Calculated properties

r2SCAN+D3(BJ) gives CaTlN (space group P4/nmm) (remark: doubtful: it includes the strain energy of another functional's geometry) an E_form of -0.55 eV per atom.
GGA-PBEsol predicts that PrNiB2 (space group Amm2) has an E_form of -0.26 eV per atom.